{"formula": "GeBiSbTe₄", "case": "sheet, -0.5% biaxial strain in its plane", "xc": "HSE06@PBE", "remark": "doubtful", "electron affinity [eV]": 4.4}